DFT results

harmonic transition-state theory on RPBE//rev-vdW-DF2 run on surface reaction BBB* → B2* + B* on the Si-terminated PtSi(011) surface (axes b < a < c) (remark: the surface itself rearranges) finished: log10 of the forward rate constant in s⁻¹ (200 °C) = 3.2, log10 of the forward rate constant in s⁻¹ (300 °C) = 4.9, log10 of the forward rate constant in s⁻¹ (400 °C) = 6.1
DD-RSH-CAM run on HfO₂ (space group P4₂/nmc, tetragonal), Li interstitial (Liᵢ) finished: distance from the Li atom to its nearest neighbour, O (charge +1) = 1.92 Å
HSE06 ΔSCF on r2SCAN+rVV10 geometries run on OH-terminated α-cristobalite SiO₂(101) bearing 4.9 single Si–OH groups per square nanometer, N atom (in Cl2H2NZr; bonded to 2 H and Zr; accepting an H bond from O) of the adsorbed product of the step O-ZrCl3* + NH3 → O-ZrCl2(NH2)* + HCl (earlier: ZrCl4 binds at O-H and loses Cl as HCl), θ = 0.61 nm⁻² (remark: not checked against measurements; the product may have lower forms) finished: core-level N 1s binding-energy shift (relative to N bonded to 3 H in gaseous NH3) = -1.64 eV
HISS run on Si, S–H defect pair (S_Si–Hᵢ), N↑ − N↓ equivalent to 0 μB at q = +1 and 1 μB at q = 0 (remark: depends on the cell's size; such values missed their lab check) finished: vertical photoionization energy (electron release from charge 0) = 0.06 eV, vertical emission energy if radiative (hole capture at charge 0) = 1.36 eV, vertical photoionization energy (hole release from charge +1) = 1.41 eV
r2SCAN run on Ir (space group Fm3̄m, cubic), free-standing (100) nanofilm (thickness 1.16 nm), 6-atomic-layer slab, ordered O adsorption on the top side at a coverage of 6.7 × 10¹⁴ atoms/cm² finished: density of states at the Fermi level (per atom of the conductor) = 1.06 states/(eV atom)
r2SCAN+rVV10//rev-vdW-DF2 run on H–I bond cleavage in adsorbed HI, leaving H* and I*, on CoSi(100) with mixed Co/Si termination (remark: not checked against measurements; the slab's lower magnetic state isn't used) finished: reaction energy (each species adsorbed separately) = -1.12 eV
scalar-relativistic PBE0 run on two-atom system of uncharged Sr and Pd in free space, lowest state identified, atoms colliding head-on, vs. initial relative kinetic energy (remark: not checked against measurements) finished: distance of closest approach (at 1 eV) = 1.871 Å, distance of closest approach (at 3 eV) = 1.775 Å, distance of closest approach (at 10 eV) = 1.599 Å, distance of closest approach (at 30 eV) = 1.389 Å, distance of closest approach (at 100 eV) = 1.135 Å, distance of closest approach (at 300 eV) = 0.910 Å
r2SCAN+rVV10 with PBEsol's Born charges and ε∞ run on rs-MgO, (111) film biaxially strained by -1%, R3̄m structure, pseudo-cubic cell with a ≤ b ≤ c, single domain, clamped at constant strain, 0 K (remark: not checked against measurements; r2SCAN+rVV10 misses the rise in permittivity seen in real (Be,Mg)O films) finished: mean static permittivity = 9.02, static permittivity normal to the film = 9.04, static permittivity along a = 9.02, static permittivity along b = 9.02, static permittivity along c = 9.02
harmonic transition-state theory on RPBE//rev-vdW-DF2 run on H–O bond cleavage in adsorbed OH, leaving H* and O*, on θ-CuAl₂(001) with Al termination finished: log10 of the forward rate constant in s⁻¹ (200 °C) = 6.2, log10 of the forward rate constant in s⁻¹ (300 °C) = 7.3, log10 of the forward rate constant in s⁻¹ (400 °C) = 8.2, log10 of the backward rate constant in s⁻¹ (300 °C, per site at unit coverages) = 0.6
harmonic transition-state theory on r2SCAN+rVV10//rev-vdW-DF2 run on the reaction NH3* → NH2* + H* on Ru(0001) precovered with 2.0 tmm per nm², 1.02 nm² cell, tmm: trimethylenemethane (remark: the same calculation in rev-vdW-DF2 missed its lab check on clean surfaces' barriers) finished: log10 of the forward rate constant in s⁻¹ (200 °C) = 2.8, log10 of the forward rate constant in s⁻¹ (300 °C) = 4.5, log10 of the forward rate constant in s⁻¹ (400 °C) = 5.7, log10 of the backward rate constant in s⁻¹ (300 °C, per site at unit coverages) = -0.3
detailed balance with unit sticking on r2SCAN+rVV10//rev-vdW-DF2 run on MoBr₄(ads) on β-Mo₂N(001) (Mo/N-term.) (remark: the same calculation in rev-vdW-DF2 missed its lab check on binding energies; may include the slab's own magnetism) finished: log10 of the desorption rate constant in s⁻¹ (200 °C) = -51.5, log10 of the desorption rate constant in s⁻¹ (300 °C) = -39.3, log10 of the desorption rate constant in s⁻¹ (400 °C) = -30.7
HSE06 run on B-Ta₂O₅ (space group C2/c, monoclinic), Ru substitutional on Ta (Ru_Ta) finished: distance from the Ru atom to its nearest neighbour, O (charge -3) = 1.97 Å, displacement of the Ru atom from the lattice site (charge -3) = 0.27 Å
HSE06 on r2SCAN+rVV10 geometries run on antipolar Pbca-HfO₂ with 6.25% of the host cations replaced by dysprosium and 1.56% of the oxygen sites left vacant to compensate, zero external stress, random alloy modelled by one Hf₃₀Dy₂O₆₃ SQS (remark: not checked against measurements; 4f levels left out) finished: highest filled level relative to the polar Pca21 phase's (aligned at the anions) = -0.12 eV, lowest empty level relative to the polar Pca21 phase's (aligned at the anions) = 0.47 eV
r2SCAN+rVV10 run on beta-Si₃N₄ (0001) surface, 6.0 NH₂/nm² + 6.0 NH/nm², reaction N-H* + AlMe2Cl → N-AlMeCl* + CH4 (first ligand exchange), 1.50 nm² supercell finished: zero-point correction to the activation barrier (from the adsorbed state) = -0.13 eV, zero-point correction to the transition-state energy (relative to the separated reactants) = -0.05 eV, zero-point correction to the adsorption energy before reaction = 0.08 eV, zero-point correction to the reaction energy (from the separated reactants to the separated products) = 0.00 eV
r2SCAN run on Mo (space group Im3̄m, cubic), one fluorine atom captured by a single vacancy, exposed to HF and H₂ at 1 bar each, equilibrium vacancy population, compound formation suppressed (remark: not checked against measurements) finished: log10 of the solubility in F atoms per host atom (100 °C) = -54.9, log10 of the solubility in F atoms per host atom (400 °C) = -32.0, log10 of the solubility in F atoms per host atom (800 °C) = -21.2
r2SCAN+rVV10 on rescaled r2SCAN geometries run on IrSi (space group Pnma), C trapped at a vacancy of Ir (remark: not checked against measurements) finished: log10 of the vacancies per host atom needed to trap half of the C (100 °C) = -7.7, log10 of the vacancies per host atom needed to trap half of the C (400 °C) = -4.4, log10 of the vacancies per host atom needed to trap half of the C (800 °C) = -2.8
ωB97M-V//ωB97X-D3(BJ) run on gaseous MoO2Cl(OMe), name: chloro(methoxo)dioxomolybdenum finished: O 2p share of the orbital emptied by vertical ionization = 78 %, H 1s share of the orbital emptied by vertical ionization = 10 %, C 2p share of the orbital emptied by vertical ionization = 5 %, Cl 3p share of the orbital emptied by vertical ionization = 5 %, root-mean-square radius of the orbital emptied by vertical ionization = 1.9 Å
DLPNO-CCSD(T)/CBS//B3LYP-D4 plus ωB97M-V/SMD solvation run on aqueous cleavage of the B-O bond of B(OH)2-OPO(OH)2 (a cluster model of borophosphosilicate glass) by F⁻, 3 additional explicit H₂O, etchant at 1 mol L⁻¹, associative reaction path (remark: this method missed its lab check; the change with temperature is unreliable) finished: log10 of the Eyring rate per bond in s⁻¹ (80 °C, 1 mol/L of etchant) = 8.1
HSE06 on r2SCAN geometries run on a-In–Ga–Zn–O with cation ratio In:Ga:Zn = 5:1:6, O atom (bonded to 1 In, 1 Ga and 1 Zn at 1.84 to 2.14 Å), undefected host, quenched structure no. 4 (remark: such values missed their lab check; a learned potential made the glass) finished: quadrupole coupling C_Q of ¹⁷O = -4.94 MHz
ωB97M-V//ωB97X-D3(BJ) run on gaseous Sn(SMe)4, name: tetrakis(methanethiolato)tin finished: S 3p share of the orbital emptied by vertical ionization = 92 %, H 1s share of the orbital emptied by vertical ionization = 5 %, root-mean-square radius of the orbital emptied by vertical ionization = 1.7 Å
LDA run on P42/nmc tetragonal HfO₂, Ba on 6.25% of cation sites, compensating O vacancies on 3.12% of O sites, zero external stress, random alloy modelled by one Hf₃₀Ba₂O₆₂ SQS (remark: the same calculation in r2SCAN+rVV10 missed its lab check; the tetragonal cell is distorted, and is tetragonal only on average) finished: mean static permittivity (at fixed strain) = 27.3, lowest principal static permittivity (at fixed strain) = 23.5, middle principal static permittivity (at fixed strain) = 26.7, highest principal static permittivity (at fixed strain) = 31.5
LAK on r2SCAN geometries run on low-density a-InGaZnO₄ model with ρ = 4.75 g·cm⁻³, Ga atom (neighbours O at 1.81, 1.83 and 1.83 Å; nearest metal In at 3.02 Å; 2.05 Å from the defect) at an O vacancy (charge +1; the missing O was bonded to 2 In, 1 Ga and 1 Zn; nearest metals Ga at 2.1 Å, In at 2.1 Å, Zn at 2.6 Å, In at 2.6 Å and Zn at 3.5 Å) (remark: not checked against measurements; a learned potential made the glass; the isotropic part lacks core polarization; this form is never the stable one in HSE06) finished: isotropic ⁶⁹Ga hyperfine coupling = 598 MHz, principal ⁶⁹Ga hyperfine value (smallest in size) = 565 MHz, principal ⁶⁹Ga hyperfine value (middle in size) = 567 MHz, principal ⁶⁹Ga hyperfine value (largest in size) = 662 MHz
HSE06 (relaxed in HSE06) run on a-InGaZnO (In:Ga:Zn = 3:1:1) with one O atom replaced by N, O site, d(In–O) = 2.09, 2.12, 2.15 Å in the defect-free cell (remark: a learned potential made the glass; not checked against measurements, and a related check on crystals missed; one site in one model) finished: effective correlation energy U = 0.66 eV
r2SCAN with HSE06 band edges run on Al7BN8 (space group Cm), interstitial Cl, an ordered alloy (remark: a lower state may be missing; the host's gap may be too narrow; the guest may have taken a host atom's site) finished: transition level above valence band (+2/+1) = 1.35 eV, transition level below conduction band (+2/+1) = 3.73 eV, transition level above valence band (+1/-1) = 2.94 eV, transition level below conduction band (+1/-1) = 2.15 eV